With BEEF-vdW, we obtain for the (0 1 0) Ta3Mo surface (space group P21/m) (4.6 Å thick film) (remark: doubtful: it includes the strain energy of another functional's geometry) a surface energy per unit area of 2.70 J m⁻².